α-cristobalite SiO2(101) with 4.9 single silanols per nm², C atom (in C4H11NSi; bonded to 2 H and N) of the adsorbed product of the step O-SiMe2(NMe2)* + H → O-SiMe2(NMeCH2)* + H2 (earlier: SiMe2(NMe2)2 binds at O-H and loses NMe2 as HNMe2), coverage 0.61 per nm² by r²SCAN ΔSCF on r²SCAN+rVV10 geometries (remark: its lab check passed, but had no case like this; the product may have lower forms; about the mean of a spin-split line) → C 1s core-level binding energy (CLBE, from the surface's pre-adsorption vacuum level, aligned to one measured peak) 290.58 eV
Mo(110), with half a layer of O in threefold hollows (2×1), C atom (bonded to O and W; one of 5 alike) of intact adsorbed W(CO)6, coverage 0.89 per nm² by r²SCAN ΔSCF on r²SCAN+rVV10 geometries (remark: its lab check passed, but had no case like this; at best metastable, as a reacted form is lower; a charge-transfer final state, so the main line may lie higher) → binding energy Eb of the carbon 1s level with respect to the Fermi energy after calibration to one experimental line 285.84 eV
Ru(0001) with 1 ML of H in fcc sites, C atom (in C11H24N3Zr, which has no bond to the surface; bonded to 3 H and N; C-N 1.44 Å) of reacted ZrCp(NMe2)3 (turned into C11H24N3Zr (with H from the slab, with no bond to the surface)), coverage 0.99 per nm² by RPBE ΔSCF on r²SCAN+rVV10 geometries (remark: its lab check passed, but had no case like this; other products may be lower; the hole is probably overscreened in this small cell; a charge-transfer final state, so the main line may lie higher) → binding energy Eb of the carbon 1s level with respect to the Fermi energy after calibration to one experimental line 286.36 eV
amorphous HfO2 surface at a coverage of 6.7 OH per nm², C atom (in C5H9O2; bonded to 4 C) of reacted tBuCOOH (split into C5H9O2 (on Hf) and H (on O)), coverage 0.84 per nm² by PBEsol ΔSCF on r²SCAN+rVV10 geometries (remark: its lab check passed, but had no case like this; one small patch, and a learned potential made the glass; other products may be lower) → C 1s core-level binding energy (CLBE, from the surface's pre-adsorption vacuum level, aligned to one measured peak) 290.29 eV
(OH + H)/Si(100)-(2×1) (one pair per dimer, all OH on one side of the row), C atom (in C3H9Si; bonded to 3 H and Si; one of 3 alike) of the adsorbed product of the step O-H* + SiMe3(NMe2) → O-SiMe3* + HNMe2, coverage 0.85 per nm² by HSE06 ΔSCF on r²SCAN+rVV10 geometries (remark: its lab check passed, but had no case like this; the product may have lower forms) → C 1s core-level binding energy (CLBE, from the surface's pre-adsorption vacuum level, aligned to one measured peak) 288.63 eV